Computed values

| Formula | Theory | net spin moment [μB per atom] |
|---|---|---|
| Cr3Si-type Nb3Al | BEEF-vdW | 0.00 |